Calculated properties

With r2SCAN+rVV10, we obtain for a freestanding ZrO₂ membrane with (001) faces and 6 cation layers, derived from the monoclinic P21/c polymorph (2×1 cell, bare, doped with 1 Ce for Zr per 54 Å² cell, dopants in the outermost cation layer) (remark: not checked against measurements) a mean bond-vector displacement upon doping in cation plane 1 from the face nearest the dopants of 0.13 Å, a mean bond-vector displacement upon doping in cation plane 2 from the face nearest the dopants of 0.06 Å, a mean bond-vector displacement upon doping in cation plane 3 from the face nearest the dopants of 0.02 Å, a mean bond-vector displacement upon doping in cation plane 4 from the face nearest the dopants of 0.01 Å, a mean bond-vector displacement upon doping in cation plane 5 from the face nearest the dopants of 0.00 Å and a mean bond-vector displacement upon doping in cation plane 6 from the face nearest the dopants of 0.00 Å.
Calculations on a free-standing (100) film of 6 cation layers cut from polar orthorhombic (Pca21) Hf0.5Zr0.5O2 (polar axis c, Hf and Zr in alternate planes, 1×2 cell, bare, doped with 2 La for Hf and 1 O vacancy per 51 Å² cell, dopants in the middle layers) with r2SCAN+rVV10 (remark: not checked against measurements; the doped film is only metastable) yield an average change in bond vectors upon doping, cation layer 1 counted from the side whose vacuum level is higher before doping of 0.35 Å, an average change in bond vectors upon doping, cation layer 2 counted from the side whose vacuum level is higher before doping of 0.45 Å, an average change in bond vectors upon doping, cation layer 3 counted from the side whose vacuum level is higher before doping of 0.45 Å, an average change in bond vectors upon doping, cation layer 4 counted from the side whose vacuum level is higher before doping of 0.12 Å, an average change in bond vectors upon doping, cation layer 5 counted from the side whose vacuum level is higher before doping of 0.05 Å and an average change in bond vectors upon doping, cation layer 6 counted from the side whose vacuum level is higher before doping of 0.03 Å.